- hexagonal NaGeSb (P6₃mc, no. 186), (0001) plane strained biaxially by -1%: GW (G0W0 from HSE06) calculated electronic band gap 0.81 eV
- tetradymite-type Hf₂PTe₂ (R-3m, no. 166): rVV10 bulk modulus K 45 GPa
- trigonal Pb₂Cu₂ScCa (P-3m1, no. 164): PBEsol formation energy -0.33 eV per atom
- hexagonal InTm₂ (P6₃/mmc, no. 194): HSE06 calculated electronic band gap 0.00 eV
- Mn3Ge4S3Se4 (R3m): PBEsol (remark: not the ground state) atomic volume 19.2 A^3/atom
- trigonal ScAcSO₆ (P312, no. 149): SevenNet-0+D3(BJ) (machine-learned potential) GH 43.20 GPa, aggregate Young's modulus Y (VRH) 115.7 GPa, elastic constant C11 229.9 GPa, elastic constant C12 132.2 GPa, elastic constant C13 72.84 GPa, elastic constant C33 135.2 GPa
- MoO₃-II (P2₁/m, no. 11), uniaxial strain ∥ [001]: +0.75%: rVV10 ΔE vs. the undeformed cell 0.073 meV per atom, uniaxial normal stress (compression negative) 0.239 GPa
- cubic RhPdCa₂ (Fm-3m, no. 225): PBEsol formation energy -0.41 eV per atom
- tetragonal Al₃P₂As (I-4m2, no. 119), ε_biax = +3% in the (001) plane, all other strains zero: LDA ΔE vs. the undeformed cell 20.92 meV per atom, direction-averaged in-plane stress σip (positive for tension) 5.070 GPa
- TiIrCoIn (F-43m), on the lattice of ScIrCoIn: OFR2 DOS near EF (about ±0.2 eV) 0.382 states/eV per atom, average Fermi velocity 3.859 10⁵ m/s, spin polarisation near the Fermi level 82.49 %, largest single-site spin moment (m_max) 1.234 μ_B
- orthorhombic PtAgIrNb (Pmmm, no. 47): r2SCAN formation energy -0.16 eV per atom
- monoclinic InRbSe (P2₁/m, no. 11): PBEsol atomic volume 32.9 A^3/atom